r2SCAN+rVV10 predicts that amorphous Ge37Te35As15Sb13 (remark: a learned potential made the glass) has a volumetric mass density of 5.449 g/cc, an elastic modulus (E) of 29.1 GPa, a ⟨CN⟩ of 3.07, a bond length averaged over all bonds of 2.643 Å and a per-atom formation energy of 0.0819 eV atom⁻¹.
r2SCAN+rVV10 predicts that amorphous TiO2-HfO2-Al2O3 (40 mol% HfO2 and 14.3 mol% Al2O3, balance TiO2) (remark: a learned potential made the glass) has a volumetric mass density of 5.794 g/cc, an elastic modulus (E) of 133 GPa, a ⟨CN_cation⟩ of 5.61, a bond length averaged over all bonds of 1.976 Å and a per-atom formation energy of -3.43 eV atom⁻¹.
r2SCAN+rVV10 predicts that amorphous Ta2O5-TiO2-Nb2O5-TeO2 (29.8 mol% TiO2, 28.4 mol% TeO2 and 5 mol% Nb2O5, balance Ta2O5) (remark: a learned potential made the glass) has a volumetric mass density of 6.383 g/cc, an elastic modulus (E) of 85.9 GPa, a ⟨CN_cation⟩ of 5.27, a bond length averaged over all bonds of 1.949 Å and a per-atom formation energy of -2.72 eV atom⁻¹.
r2SCAN+rVV10 gives amorphous Ga0.66In0.34O1.5 (remark: a learned potential made the glass) a volumetric mass density of 5.888 g/cc, an elastic modulus (E) of 121 GPa, a ⟨CN_cation⟩ of 4.93, a bond length averaged over all bonds of 1.990 Å and a per-atom formation energy of -1.94 eV atom⁻¹.
r2SCAN+rVV10 predicts that amorphous Si0.6B0.4O0.72N0.72 (remark: a learned potential made the glass) has a volumetric mass density of 2.412 g/cc, an elastic modulus (E) of 120 GPa, a ⟨CN_cation⟩ of 3.56, a bond length averaged over all bonds of 1.602 Å and a per-atom formation energy of -1.79 eV atom⁻¹.
r2SCAN+rVV10 gives amorphous Al39Si31Hf21Zr9 oxide (remark: a learned potential made the glass) a volumetric mass density of 4.592 g/cc, an elastic modulus (E) of 120 GPa, a ⟨CN_cation⟩ of 4.88, a bond length averaged over all bonds of 1.880 Å and a per-atom formation energy of -3.26 eV atom⁻¹.
r2SCAN+rVV10 gives amorphous Si0.91Ca0.09O0.32N1.06 (remark: a learned potential made the glass) a volumetric mass density of 2.954 g/cc, an elastic modulus (E) of 198 GPa, a ⟨CN_cation⟩ of 4.20, a bond length averaged over all bonds of 1.828 Å and a per-atom formation energy of -1.48 eV atom⁻¹.
r2SCAN+rVV10 gives amorphous Hf0.52Ti0.26Zr0.22O2 (remark: a learned potential made the glass) a volumetric mass density of 7.229 g/cc, an elastic modulus (E) of 138 GPa, a ⟨CN_cation⟩ of 6.28, a bond length averaged over all bonds of 2.078 Å and a per-atom formation energy of -3.60 eV atom⁻¹.
r2SCAN+rVV10 predicts that amorphous Sb40S32Se28 (remark: a learned potential made the glass) has a volumetric mass density of 4.621 g/cc, an elastic modulus (E) of 19.2 GPa, a ⟨CN⟩ of 2.48, a bond length averaged over all bonds of 2.560 Å and a per-atom formation energy of -0.210 eV atom⁻¹.
r2SCAN+rVV10 gives amorphous In56Sn25W19 oxide (remark: a learned potential made the glass) a volumetric mass density of 6.789 g/cc, an elastic modulus (E) of 94.6 GPa, a ⟨CN_cation⟩ of 5.66, a bond length averaged over all bonds of 2.083 Å and a per-atom formation energy of -1.89 eV atom⁻¹.
a learned potential gives amorphous SiO2-Ta2O5-SrO (22 mol% Ta2O5 and 14.6 mol% SrO, balance SiO2) a volumetric mass density of 4.408 g/cc, an atomic number density of 65.91 atoms/nm³ and a ⟨CN_cation⟩ of 4.898.
r2SCAN predicts that Fe62B20Ta18 glass (remark: a learned potential made the glass) has a volumetric mass density of 9.910 g/cc, a bond length averaged over all bonds of 2.546 Å and a per-atom formation energy of 0.0116 eV atom⁻¹.